| Compound | Case | Functional | Remark | Result |
|---|---|---|---|---|
| vacuum-separated Hf0.5Zr0.5O2 (011) slab containing 12 cation planes and constructed from the non-centrosymmetric orthorhombic structure (space group Pca2_1) | polar c axis, layer-by-layer Hf/Zr ordering, OH⁻ and H⁺ adsorbed on the positive and negative faces respectively, each at 1 per 37 Å² | PBEsol on r²SCAN+rVV10 geometries | not checked against measurements; the bare film is only metastable | total-energy change per pair of compensating surface charges, relative to the bare film, with H2O consumed (negative if favored) -3.758 eV |
| a free-standing (101) film of 8 cation layers cut from polar orthorhombic (Pca21) ZrO2 | polar axis c, with 1 × (O replaced by N on the positive face and H⁺ added on the negative face) per 37 Å² cell | HSE06 on r²SCAN+rVV10 geometries | not checked against measurements; the bare film is only metastable | per-pair energy of placing charges on the bare film's surfaces by reaction with NH3 and elimination of H2O (negative means energetically favourable) -0.015 eV |
| isolated slab with 5 metal-atom layers built from bulk P42/nmc HfO2 in the (101) orientation | top and bottom surfaces each with 5 H2O added per 45 Å², Miller indices of the 3.6 × 3.6 × 5.2 Å cell | LDA on r²SCAN+rVV10 geometries | the same calculation in r2SCAN+rVV10 missed its lab check; the bare film is only metastable; it may have no barrier to the lower form; only metastable | integral adsorption energy per H2O, starting from the uncovered film (negative for exothermic uptake) -1.433 eV |